Simulation summary

1. LuB3O6 [C2]: PBE E_form -2.71 eV/atom
2. SnGeS₂ [P4mm, tetragonal]: rVV10 E_form -0.35 eV/atom
3. Ge₂SbTe₂I₃ [Cmcm, orthorhombic]: LDA (remark: doubtful: it includes the strain energy of another functional's geometry) E_form -0.30 eV/atom
4. NaCdAsO₄ [Pnma, orthorhombic]: PBE E_form -1.46 eV/atom
5. NiAuSi₄ [P4/mmm, tetragonal]: PBE E_form -0.01 eV/atom
6. SrAl₂SnO₆ [R32, rhombohedral]: PBE E_form -2.43 eV/atom
7. PdPtSbBi [P3m1, trigonal]: PBE E_form -0.35 eV/atom
8. Ga₂AsSb [P4̄m2, tetragonal]: PET-MAD-S 1.6 (machine-learned potential) E_form 0.08 eV/atom
9. ZrPt3Si3Ge [Pm]: PBEsol E_form -0.61 eV/atom
10. Hf₂TaNbN₄ [Pmm2, orthorhombic]: optB88-vdW E_form -1.71 eV/atom
11. MoPdGe [P4/nmm, tetragonal]: PET-MAD-S 1.6 (machine-learned potential) E_form -0.10 eV/atom
12. ZrTaSi₂ [Pm, monoclinic]: rSCAN (remark: doubtful: it includes the strain energy of another functional's geometry) E_form -0.70 eV/atom
13. Pb₂SSe [R3̄m, rhombohedral]: r2SCAN (remark: doubtful: it includes the strain energy of another functional's geometry) E_form -0.67 eV/atom
14. Mo₃ReSe₈ [Pmm2, orthorhombic]: TPSS (remark: doubtful: it includes the strain energy of another functional's geometry) E_form -0.54 eV/atom
15. Pt₃Mg₃ZnSn [Pmm2, orthorhombic]: LDA E_form -0.45 eV/atom
16. Sc3AuN [Pm-3m]: PBE (remark: doubtful: it includes the strain energy of another functional's geometry) E_form -1.14 eV/atom
17. GeBi₂Sb₂Se₇ [P3m1, trigonal]: LDA (remark: doubtful: it includes the strain energy of another functional's geometry) E_form -0.28 eV/atom
18. MgBNi₃ [Pm3̄m, cubic]: SevenNet-l3i5 (machine-learned potential) E_form -0.28 eV/atom
19. Zr₂Co₂In [P4/mbm, tetragonal]: PBE E_form -0.36 eV/atom
20. Zn₃Ru₂ [P4₁32, cubic]: PBEsol E_form -0.07 eV/atom
21. Zr₂VN₃ [P6̄m2, hexagonal]: PBE E_form -1.16 eV/atom
22. NbMo [Pm3̄m, cubic]: PBE E_form -0.12 eV/atom
23. ReTe2 [P-3m1]: LDA (remark: doubtful: it includes the strain energy of another functional's geometry) E_form 0.33 eV/atom
24. CuInNF [R3m]: PBE+D3(BJ) E_form -0.30 eV/atom
25. Ba₂PtCdC₆ [Fm3̄m, cubic]: PBEsol E_form 2.03 eV/atom
26. Ba2BiTaO6 [R-3]: LDA (remark: doubtful: it includes the strain energy of another functional's geometry) E_form -2.88 eV/atom
27. HfZr₂NbO₈ [P2/m, monoclinic]: rSCAN (remark: doubtful: it includes the strain energy of another functional's geometry) E_form -3.48 eV/atom
28. Ag₂CdPb [F4̄3m, cubic]: PBEsol E_form 0.14 eV/atom
29. Ti₂CrSi₆ [C222, orthorhombic]: MACE-MPA-0 (machine-learned potential) E_form -0.48 eV/atom
30. CdMnS₂ [R3m, rhombohedral]: PW91 (remark: not the ground state; doubtful: it includes the strain energy of another functional's geometry) E_form -0.59 eV/atom
31. InGaAl2N4 [P3m1]: rSCAN E_form -0.91 eV/atom
32. Co₂CCl₂ [P3̄m1, trigonal]: rVV10 E_form -0.13 eV/atom